Computed values

When monoclinic Ca3Mg3N4 [C2, no. 5] is calculated with HLE16 (remark: doubtful), the m_h* (harmonic average over directions) is 1.288 m0.
When trigonal Cu3PO4 [P-3m1, no. 164] is calculated with r²SCAN+D3(BJ) (remark: doubtful), the m_h* (harmonic average over directions) is 2.547 m0.